Simulation summary

Compound, Space group, Case, Functional, Remark, Result
tetragonal K₂IBr, "P4/mmm, no. 123", -, PET-OMat-S (machine-learned potential), -, volume 42 Å^3/atom
SnGeSSe, -, "sheet, +2% biaxial strain in its plane", HSEsol, doubtful, ionisation energy 5.2 eV
AlGaB2N4, Amm2, -1% uniaxial strain along [001], r²SCAN, -, volume 8 Å^3/atom
monoclinic Al₅PAs₄, "Cm, no. 8", lattice parameters set to Ga₅PAs₄ values, GGA-PBEsol, -, direction-averaged hole mass mh (harmonic mean) 0.261 m0